Sr2ZnSnS5 (Cmc2_1, No. 36) by r²SCAN -> hole effective mass along c 0.43 m₀, mh* along a 1.3 m₀, hole effective mass along b 2.1 m₀
Bi3MnO7 (Pm, No. 6) by r²SCAN+U -> hole mass 10° off [101] 10 m₀, hole effective mass along b 13 m₀, hole mass 11° off [10−1] 14 m₀
uranium(IV) phosphite (P-3m1, No. 164) by r²SCAN+rVV10 -> ab-plane hole mass 31 m₀
Ca3Ni3(AsO4)4 (P2_1/c, No. 14) by r²SCAN+U -> hole effective mass mh* at 12° from the (001) normal 20 m₀, hole effective mass along b 22 m₀
C18H14F4I2N4 (C2/m, No. 12) by r²SCAN+rVV10 -> hole effective mass along c 2.3 m₀, hole effective mass along b 5.0 m₀
RbBr6Cl (P1, No. 1) by r²SCAN+rVV10 -> hole mass 6° off [111] 2.3 m₀, hole mass 11° off [11−1] 5.4 m₀, hole mass 20° off [1−1−1] 13 m₀
Sr2NiBr6 (P2_1/c, No. 14) by r²SCAN+U+rVV10 -> hole effective mass mh* at 3° from the (001) normal 3.2 m₀, m* of holes at 3° from the a-axis 32 m₀
C3H6N2O4 (P2_1/c, No. 14) by r²SCAN+rVV10 -> hole effective mass along b 15 m₀, hole mass 14° off [10−1] 21 m₀, hole mass 17° off [101] 40 m₀
paralaurionite (lead hydroxychloride) by r²SCAN+rVV10 -> mh* along a 0.55 m₀, hole effective mass along b 4.2 m₀, hole effective mass perpendicular to the ab plane 5.4 m₀
NaYIn2Br6 (R3, No. 146) by r²SCAN+rVV10 -> ab-plane hole mass 4.4 m₀, hole effective mass along c 1.9 m₀
BaIn2UBr8 (P2/m, No. 10) by r²SCAN+U -> effective mass of holes in the [10−1] direction 1.5 m₀, hole mass 7° off [101] 3.5 m₀, hole effective mass along b 10 m₀
Na3Ni5O10 (P-1) by r²SCAN+U -> hole mass 24° off [110] 15 m₀, hole mass 10° off [1−1−1] 36 m₀